Calculations on Zr2NiSi (P2_1/m, no. 11) with r2SCAN yield a formation energy of -0.73 eV/atom.

Calculations on MgZnO2 (I-42d) with r2SCAN yield a lattice thermal conductivity along a at 300 K by the Boltzmann equation in r2SCAN of 28.84 W/(m K), a lattice thermal conductivity along b at 300 K by the Boltzmann equation in r2SCAN of 28.84 W/(m K), a lattice thermal conductivity along c at 300 K by the Boltzmann equation in r2SCAN of 30.66 W/(m K), a free path beyond which half of the heat is carried at 300 K by the Boltzmann equation in r2SCAN of 130.8 nm, a mean lattice thermal conductivity with one isotope of each element at 300 K by the Boltzmann equation in r2SCAN of 31.25 W/(m K) and a share of the heat-carrying phonons' scattering that is by four-phonon collisions at 300 K by the Boltzmann equation in r2SCAN of 5.0 %.

With r2SCAN, we obtain for Nb2BN (Cmcm, no. 63) a phonon-limited resistivity at 300 K along the best direction in r2SCAN, with any correction for spin-orbit coupling of 16.48 μΩ cm.

With r2SCAN, we obtain for the (11-1) surface of Sc5Ge2 (C2/c, no. 15) a work function of 3.35 eV.

Calculations on Zr3NbC4 (R-3m, no. 166) (start: PBEsol) with G₀W₀@PBEsol yield a lifetime of electrons at 2 eV by G0W0 from PBEsol of 9.7 fs, an inelastic mean free path of electrons at 2 eV by G0W0 from PBEsol of 4.7 nm, a lifetime of holes at 2 eV by G0W0 from PBEsol of 13.5 fs, an inelastic mean free path of holes at 2 eV by G0W0 from PBEsol of 5.3 nm and an inelastic mean free path of electrons at 5 eV by G0W0 from PBEsol of 1.1 nm.

Calculations on silver aluminum telluride (P-4m2, no. 115) with r2SCAN yield a shear modulus of 17 GPa and a Young's modulus of 45 GPa.

With first-order quasi-harmonic phonons in HSE06 (with r²SCAN's k-mesh correction), we obtain for chalcopyrite lithium aluminum telluride a volume at 300 K with vibrations by HSE06 of 30.41 Å³ per atom and a share of the positive part of the expansion at 300 K that modes with a negative Grüneisen parameter cancel, by HSE06 of 10 %.

In experiments on Dy6Mn23 (Fm-3m), the saturation moment per atom is 1.78 μB. With r2SCAN, we obtain for Dy6Mn23 (Fm-3m, no. 225) (remark: 4f moments left out) a largest atomic moment of 3.83 μB, a magnetisation of 0.79 T and a size of the spin polarisation at Fermi level of 82 %.

With r²SCAN+rVV10, we obtain for TlPr4Te3 (I4/mmm, no. 139) a shear modulus of 32 GPa and a Young's modulus of 81 GPa.

Calculations on RbSc(SeO3)2 (R-3m) with r2SCAN yield a formation energy of -1.78 eV/atom.

Calculations on Tl2CeCu2S4 (C2/m, no. 12) with a photodiode's simulation (drift-diffusion, with HSE06's gap and carriers and r²SCAN's spectrum) (remark: for evenly absorbed light, since the calculation absorbs none) yield a saturation current density of 0.3 A/cm².

Measurements on GaN (P63mc) find an ionisation energy of 7.5 eV (p-type; sum of electron affinity and band gap). With r2SCAN, we obtain for the (110) surface of zinc-blende GaN (F-43m) an ionization potential of 5.92 eV.

Calculations on Bi2MgMnO6 (R3) with Boltzmann equation in r²SCAN+U yield a share of the lattice thermal conductivity that is tunnelling between modes at 300 K by the Boltzmann equation in r2SCAN+U of 12.34 % and a mean width of the phonons, as a share of their frequency, at 300 K by the Boltzmann equation in r2SCAN+U of 3.72 %.

With r2SCAN, we obtain for LuMgAg (P-62m, no. 189) a volume of 22.3 Å³/atom.

With phonons alone in r²SCAN, at 300 K, we obtain for ZrGe (Pnma) a mean free path of electrons at 300 K in r2SCAN, with any correction for spin-orbit coupling of 17.0 nm and a phonon-limited resistivity at 300 K in r2SCAN, with any correction for spin-orbit coupling of 27.09 μΩ cm.

Calculations on Ge2As2Te5 (P-3m1, no. 164) with rev-vdW-DF2 yield a magnetic moment of 0.00 μB/atom.

With r2SCAN, we obtain for calcium digermanide (P-3m1, no. 164) a calculated band gap of 0.00 eV.

With r2SCAN, we obtain for the (001) surface of LaAg8Al4 (I4/mmm, no. 139) a surface energy of 1.16 J/m2.

Calculations on Nb3Al2C (P4132) with r2SCAN yield a calculated band gap of 0.00 eV.

Calculations on LuCu3S3 (R-3, no. 148) with DD-r²SCANH with spin-orbit coupling yield an excess of the least direct gap over the band gap by DD-r2SCANH of 0.06 eV.

With r²SCAN+rVV10, we obtain for Sn3Te4 (R-3m) a formation energy of -0.25 eV/atom.

With derived from AMSET without the carriers' screening of phonons (r²SCAN's bands fitted to HSE06's, with spin-orbit coupling), and from the phonons' Boltzmann equation (r²SCAN+rVV10), we obtain for MgCdGe2P4 (I-4, no. 82) a peak figure of merit with electrons at 600 K for the lattice scaled from 300 K of 0.38.

With r2SCAN, we obtain for DyCuGa3 (I-4m2, no. 119) a width of the hyperbolic range of photon energy of 0.00 eV, a chroma C* of 2, a lightness L* of 77, a redness a* of 2, a yellowness b* of 0.0 and a least plasma energy over polarisations of 3.68 eV.

Calculations on Ti4O5 (I4/m, no. 87) with r²SCAN+rVV10 yield a density of 5.04 g/cm³, an energy above competing phases of 64 meV/atom, a cohesive energy of 6.77 eV/atom and a states at Fermi level of 0.38 per eV per atom.